Crystal  Functional  Vibrational free energy F<sub>vib</sub> at T = 50 K [meV/atom]  Vibrational free energy F<sub>vib</sub> at T = 100 K [meV/atom]  Vibrational free energy F<sub>vib</sub> at T = 200 K [meV/atom]  Vibrational free energy F<sub>vib</sub> at T = 298 K [meV/atom]  Vibrational free energy F<sub>vib</sub> at T = 600 K [meV/atom]  Vibrational free energy F<sub>vib</sub> at T = 1000 K [meV/atom]
rock-salt cesium chloride  r2SCAN+rVV10  13  3  -33  -81  -272  -586